When the reaction Al(N(CH3)2)2* + ZrCpCl3* → Al(N(CH3)2)2Cl* + ZrCpCl2* on Al-terminated D023-ZrAl3(110) is calculated with RPBE//rev-vdW-DF2 (remark: this method puts whole depositions too far uphill), the reaction energy (each species adsorbed separately) is -0.56 eV. When the etch step (*Si)2(*SiF)Si• + SF4(g) → (*Si)2(*SiF)SiF + SF3(g) (the dangling bond taking F from SF4) on Si(100)-(2×1), with one F on each dimer atom (1.18 nm² cell) is calculated with HSE06-D3(BJ)//r2SCAN+rVV10 (remark: this method missed its lab check on barriers; semilocal DFT tends to lower or remove radicals' barriers), the activation barrier (from the adsorbed state) is 0.31 eV, the transition-state energy (relative to the separated reactants) is 0.06 eV and the reverse barrier (from an intermediate) is 1.92 eV. We ran r2SCAN on hexagonal Ti$_2$AlN (No. 194) (MAX phase, shear on the (0001) plane in the [2-1-10] direction, all other stress components relaxed) and found that its strain normal to the plane (at 1.4% shear strain) is 0.0 %, its strain normal to the plane (at 3.5% shear strain) is 0.1 %, its strain normal to the plane (at 7% shear strain) is 0.6 %, its strain normal to the plane (at 10.5% shear strain) is 1.2 %, its strain normal to the plane (at 12.2% shear strain) is 1.5 % and its strain normal to the plane (at 14% shear strain) is 1.9 %. When [Ti(C$_2$O$_4$)$_2$(H$_2$O)$_3$]⁰(aq) (pentagonal bipyramidal, singlet, ligand bound by 4 carboxyl O; ligand, in any protonation state: oxalate) is calculated with B3LYP-D4/C-PCM with 12 explicit outer waters, the mean bond length from Ti to the ligand's carboxyl O is 2.020 Å, the mean bond length from Ti to water is 2.055 Å, the number of hydrogen bonds donated to the outer waters is 5 and the number of hydrogen bonds accepted from the outer waters is 5. When the reaction ZrH4* → Zr vacancy + ZrH4(g) at a top Zr atom (originally bonded to 6 F; already out on the surface, 6.4 Å from its lattice site) on surface-fluorinated monoclinic ZrO$_2$(-111) (F coverage: 18.0 atoms/nm²) (rebuilt surface structure, A$_{cell}$ = 1.33 nm²) is calculated with rev-vdW-DF2//r2SCAN+rVV10 (remark: not checked against measurements; includes a rearrangement of the surface; the surface has many rebuilt forms, and lower ones may exist; the surface is metastable, as it has a lower form), the desorption energy of the etch product is 3.84 eV. When the breaking of the Ti-O bond in a cluster model of TiO$_2$, Ti(OH)F$_2$-OTi(OH)$_3$, by HF with H$_3$O⁺ participation in the aqueous phase (3 additional explicit water molecules, 1 M preassociated etchant, incoming ligand binds to the metal first) is calculated with B3LYP-D4/C-PCM (remark: this method missed its lab check; the metal has fewer neighbors than in many solids, so may react far more easily than its film; the metal may hold too few waters; ωB97M-V's barriers on metals are below measured ones; forms with a further bridge, which can be much lower, were left out), the Gibbs energy rise at 25 °C (between the two points that set ωB97M-V's barrier) is 49.6 kJ/mol. We ran r2SCAN on carbon in an interstitial position in cubic RuAl (ruthenium aluminide) (No. 221) (isostructural with CsCl, 108 atomic sites per supercell) and found that its highest principal value of the elastic dipole tensor is 18.6 eV. When an extra F atom in amorphous Mo2C (mean over cells, most stable site half filled in equilibrium with ideal F2 gas) is calculated with r2SCAN (remark: not checked against measurements; a site's energy may be too low, if the glass itself settled; a most stable site has a host atom moved to another place, and a lower one may have been missed; a learned potential made the glass), the log10 of the gas pressure in bar (25 °C) is -60.0, the log10 of the gas pressure in bar (100 °C) is -46.1 and the log10 of the gas pressure in bar (400 °C) is -21.8. When solid Fe(C11H16N)2 (C11H16N has SMILES c1cc[c-](CN2CCCCC2)c1) (molecular crystal, space group P21/c, Z = 2 in the primitive cell) is calculated with PBE0-D4//rev-vdW-DF2 (remark: the same calculation in rev-vdW-DF2 missed its lab check on differences between like compounds; melting and decomposition are ignored; this method overstates metal-organics' vapor pressures, on average over tenfold; a very soft mode may overstate the entropy and pressure), the log10 of the vapor pressure in Pa (25 °C) is -4.0, the log10 of the vapor pressure in Pa (175 °C) is 3.3, the log10 of the vapor pressure in Pa (225 °C) is 4.7, the log10 of the vapor pressure in Pa (275 °C) is 5.9 and the sublimation temperature at a vapor pressure of 1 Torr is 415 K. We ran r2SCAN+rVV10 on rescaled rev-vdW-DF2 geometries on Si-terminated C49-TiSi$_2$(021) slab with F in a subsurface interstitial position (axes a < c < b, 1.2 F atoms/nm², most stable site up to 2.37 Å deep) (remark: the same calculation in rev-vdW-DF2 missed its lab check on pure metals; the real surface would probably be partly covered by its own adatoms; a host atom moved far off its site; metastable, as a structure with a displaced host atom lies lower) and found that its absorption energy (F taken from gaseous HF minus ½ H2, negative if exothermic) is 1.66 eV and its energy relative to F on the surface is 3.07 eV. We ran r2SCAN on the recoil ejection of S from the surface of initially bare Mo(100), then modified (added S: 7.6 per nm²) (kick along the outward normal to the S atom, which has 5 S-Mo bonds to the surface and is outermost, 0.79 nm² cell at 0 K) and found that its mean length of its S-Mo bonds to the surface (before the kick) is 2.64 Å, its Bader charge of the kicked S (before the kick) is -0.76 e and its mean Bader charge of the Mo bonded to it (before the kick) is 0.46 e. We ran r2SCAN on the recoil ejection of Zr from the surface of hydroxylated m-ZrO$_2$ (-111) bearing 4.5 bridge-bonded OH groups per nm² (Zr knocked outward at 0° to the surface normal, starting 2.05 Å below the highest atom, 6 Zr-O bonds to the substrate, 1.33 nm² supercell at 0 K) (remark: not checked against measurements; the free atom's calculated spin isn't the real one's) and found that its frozen-atom removal energy (to take neutral Zr far away with every atom frozen) is 23.43 eV. We ran DD-PBE0 + transition-state theory with r2SCAN prefactors on interstitial H in amorphous In-Ga-Zn oxide (In:Ga:Zn = 3:1:1) (mean over samples) (remark: a learned potential made the glass; the activation energy is too high, to judge by measurements) and found that its log10 of the defect's diffusivity in cm²/s (charge +1, at 100 °C) is -18.1. When an O atom (bonded to 2 In, 1 Ga and 1 Zn; 2.77 Å from the defect) at an O vacancy with one H 2.0 Å away (charge -1; as H on metal; the missing O was bonded to 3 In and 1 Ga; the metals nearest to the vacant site are Ga at 1.8 Å, In at 1.8 Å, In at 2.2 Å, In at 2.4 Å and Ga at 3.8 Å) in amorphous In-Ga-Zn-O (In:Ga:Zn = 3:2:1) is calculated with HSE06 on r2SCAN geometries (remark: such values missed their lab check; a learned potential made the glass; it may ionize in a larger cell; metals trap two of the electrons, and in HSE06 such forms are almost never as stable as charge +1), the quadrupole coupling C_Q of ¹⁷O is -2.55 MHz. When the aqueous cleavage of the Ga-N bond of Ga(NH2)2(NH3)-NHGa(NH2)2(NH3) (a cluster model of GaN) by HF with H3O⁺ (3 further explicit waters, etchant at 1 mol/L, its parts already together, a path on which the metal first binds the new group) is calculated with PBE0-D3(BJ)/SMD//B3LYP-D4 (remark: this method missed its lab check; the metal has fewer neighbors than in many solids, so may react far more easily than its film; the metal may hold too few waters; ωB97M-V's barriers on metals are below measured ones; forms with a further bridge, which can be much lower, were left out), the Gibbs energy barrier at 25 °C (largest rise from the reactants or any minimum reached first) is 65.5 kJ/mol and the log10 of the Eyring rate per bond in s⁻¹ (25 °C, 1 mol/L of preassociated etchant) is 1.3. We ran r2SCAN on an In atom (bonded to 6 O; to 5 O without the defect; 3.45 Å from the defect) at interstitial H (charge +1; as a hydroxyl; nearest metals Zn at 2.6 Å, In at 2.7 Å, In at 3.0 Å, In at 3.0 Å and In at 3.0 Å) in amorphous In-Ga-Zn-O (In:Ga:Zn = 2:1:1) (remark: such values missed their lab check, which had only other elements; a learned potential made the glass; includes a lasting rearrangement of the glass) and found that its quadrupole coupling C_Q of ¹¹⁵In is 192 MHz and its field-gradient asymmetry η is 0.80. We ran LAK on r2SCAN geometries on an In atom (bonded to 5 O and 1 H; to 5 O without the defect; 2.01 Å from the defect) at interstitial H (charge -1; as H on metal; nearest metals In at 1.7 Å, In at 2.0 Å, In at 3.0 Å, In at 3.3 Å and In at 3.4 Å) in a-In-Ga-O (cation ratio In:Ga = 3:1) (remark: such values missed their lab check, which had only other elements; a learned potential made the glass; usually not the lowest form at this charge) and found that its quadrupole coupling C_Q of ¹¹⁵In is 130 MHz. When rutile TiO$_2$ with 1 Ti replaced by Ga and 1 by Sb in a supercell of 16 formula units (lowest-energy configuration found, zero stress, Fmm2, ideal rutile axes a ≤ b, single domain at 0 K, clamped strain) is calculated with r2SCAN+rVV10 with PBEsol's Born charges and ε∞ (remark: this method missed its lab check; functionals disagree over twofold along one direction; the cell is polar, so this may be a frozen ferroelectric's response; undoped rutile TiO2 comes out much too soft), the mean static permittivity is 291, the static permittivity along a is 270, the static permittivity along b is 270 and the static permittivity along c is 334. When an O vacancy with added F near the interface of amorphous HfO2 on amorphous SiO2 (model 2) (0.3 Å into the amorphous HfO2 from interface 1) is calculated with r2SCAN (remark: one site in one model; shallow levels aren't counted), the stable charge across the gap of amorphous HfO2 is 1 e. When an O atom (bonded to 1 In and 2 Ga at 1.85 to 2.07 Å) in a-In-Ga-O (cation ratio In:Ga = 1:1) (defect-free quenched configuration #6) is calculated with LAK on r2SCAN geometries (remark: such values missed their lab check; a learned potential made the glass), the quadrupole coupling C_Q of ¹⁷O is 4.43 MHz. We ran PBEsol on the band of the torsion of OH bonded to Si (one mode per cell) at the reacting site after the step Zn-O-H* + Hf(NMe2)4 → Zn-O-Hf(NMe2)3* + HNMe2 (earlier: ZnMe2 binds at O-H and loses Me as CH4, then H2O replaces the grafted group's Me with OH, releasing CH4) on OH-terminated α-cristobalite SiO$_2$(101) with 4.9 single Si-OH groups per nm² (lateral cell size 1.6 nm²) (remark: not checked against measurements; the product may have lower forms; rough, from few k-points) and found that its infrared intensity (per cell, summed over both in-plane directions) is 28 km/mol. We ran TASK on r2SCAN+rVV10 geometries on a slab of hexagonal wurtzite Al$_{0.67}$Sc$_{0.33}$N(0001) in contact on both sides with the (0001) surface of short-circuited ruthenium electrodes (8 cation planes thick, ordered alloy with zigzag chains of the rarer cation, hcp Ru strained to fit the film, abrupt single-domain model, with 1/3 N added for each outermost cation at its top interface, at the bottom electrode) (remark: the same calculation in r2SCAN+rVV10 missed its lab check; includes any change in the interface's bonding) and found that its change in the electron barrier on polarization switching (pointing away from the electrode minus toward it) is -0.30 eV. We ran HSE06 + one-dimensional multiphonon theory on interstitial Ta in α-Al2O3 (R-3c) (net spin 1 μB at charge 0 and 2 μB at charge -1, in a metastable form at charge 0) (remark: one charge is never the lowest (negative U); the spin is unsure; one vibration describes it poorly; from an extrapolated curve; such values missed their lab check badly, and real capture can be far faster) and found that its direct multiphonon capture cross-section at 300 K (electron capture at charge 0) is 3.4e-22 cm², its direct multiphonon capture cross-section at 450 K (electron capture at charge 0) is 7.3e-20 cm², its direct multiphonon capture coefficient at 300 K (electron capture at charge 0) is 6.4e-15 cm³/s and its activation energy of the capture cross-section near 300 K (electron capture at charge 0) is 0.40 eV. We ran PW6B95-D3(BJ)//ωB97X-D3(BJ) on the gas-phase abstraction MoH2(EtCp)2 + NH2 → MoH(EtCp)2 + NH3 (remark: the same calculation in ωB97M-V missed its lab check on transition metals' reaction enthalpies) and found that its reaction enthalpy at 298 K is -166.3 kJ/mol. When an O atom (in C5H7O2; bonded to C, and to Ga of the surface; accepting an H bond from O) of reacted acetylacetone (enol) (split into C5H7O2 (on Ga) and H (on O)) on β-phase Ga$_2$O$_3$ (010) facet with a hydroxyl layer of 5.8 terminally bound and 5.8 bridge-bonded OH per nm² (surface coverage 0.73 nm⁻²) is calculated with r2SCAN ΔSCF on r2SCAN+rVV10 geometries (remark: not checked against measurements; other products may be lower), the core-level O 1s binding-energy shift (relative to O bonded to C in gaseous Hacac) is -0.61 eV, the initial-state part of the O 1s shift (relative to O bonded to C in gaseous Hacac) is 0.66 eV and the final-state (screening) part of the O 1s shift (relative to O bonded to C in gaseous Hacac) is -1.27 eV. When the substitutional Al-Mo pair (both on Cu sites) in cubic Cu (copper) (No. 225) (supercell with 108 lattice sites) is calculated with PBEsol on rescaled r2SCAN geometries (remark: the same calculation in r2SCAN missed its lab check on indium's pairs in Cu and Ag), the binding energy (of the most stable configuration found, positive if they attract) is 0.066 eV. We ran r2SCAN-D4/SMD//B3LYP-D4 with 12 explicit outer waters on aqueous complex formation ([Zr(OH)$_2$(H$_2$O)$_6$]^2+ + C$_4$H$_6$O$_5$ = [Zr(C$_4$H$_4$O$_5$)(H$_2$O)$_5$]^2+ + 3 H$_2$O) (ligand, in any protonation state: L-malate) (remark: not checked against measurements, and ωB97M-V/SMD's mean absolute error on binding constants is 2.5 log units) and found that its log10 of the equilibrium constant at 25 °C is 7.0. We ran ωB97M-V/SMD//B3LYP-D4 with no outer waters on the aqueous conversion of [Hf(C2H3O2)(OH)2(H2O)4]⁺ (distorted dodecahedral, singlet, ligand bound by 2 carboxyl O) to [Hf(C2H3O2)(OH)2(H2O)2]⁺ (octahedral, singlet, ligand bound by 2 carboxyl O) (balanced by liquid water; ligand, in any protonation state: acetate) (remark: not checked against measurements) and found that its standard Gibbs energy change at 25 °C is 5.2 kJ/mol. We ran r2SCAN with HSE06 band edges on cobalt in an interstitial position in rutile germania (No. 136) (best-case growth conditions for incorporation, μ_Co = 0 eV with the elemental standard state as zero) (remark: a lower state may be missing; not checked against measurements) and found that its formation energy with Fermi level at valence band top (charge +2) is -1.82 eV, its formation energy with Fermi level at valence band top (charge +1) is 1.07 eV and its formation energy with Fermi level in mid gap is 1.94 eV. We ran LAK on r2SCAN geometries on In2O3 (Ia-3) with Ce on 6.25% of the In sites (1.9×10²¹ cm⁻³) (periodic array of neutral dopants, site beside 6 O, at the undoped r2SCAN lattice, site symmetry 2, no spin-orbit coupling) (remark: not checked against measurements; another form is close in energy, and other methods may prefer it; dopant states pin the Fermi level, so the carrier count is an estimate) and found that its magnetic moment per dopant is 0.70 μB, its magnetic moment on Ce is 0.74 μB and its magnetic moment on Ce's neighbors is -0.04 μB. When the band of the Zn-O stretch of O bonded to Ga and Zn (mixed with the Ga-O stretch of O bonded to Ga and Zn; one mode per cell) at the reacting site after the step O-H* + O-ZnEt* → (O)2Zn* + C2H6 (earlier: ZnEt2 binds at O-H and loses Et as C2H6) on a-InGaZnO$_4$ (6.9 OH/nm²) (lateral cell size 1.2 nm²) is calculated with r2SCAN+rVV10 (remark: one small patch, and a learned potential made the glass; the product may have lower forms), the mean length of the stretching bonds is 1.806 Å, the Cartesian force constant between the bond's two atoms (along the bond) is 17.6 eV/Å² and the share of the named motion in the band is 41 %. We ran harmonic transition-state theory on rev-vdW-DF2 on the reaction SiH$_3$Cl* → SiH$_2$Cl* + H* on Si-terminated IrSi(011) (axes b < a < c) precovered with 7.6 Si per nm² (simulation cell of 1.57 nm² in the surface plane) (remark: this method missed its lab check on clean surfaces' barriers) and found that its log10 of the forward rate constant in s⁻¹ (200 °C) is 9.9, its log10 of the forward rate constant in s⁻¹ (300 °C) is 10.1, its log10 of the forward rate constant in s⁻¹ (400 °C) is 10.4, its log10 of the backward rate constant in s⁻¹ (300 °C, per site at unit coverages) is 3.0 and its log10 of the reaction probability per collision from the gas (300 °C) is -1.7.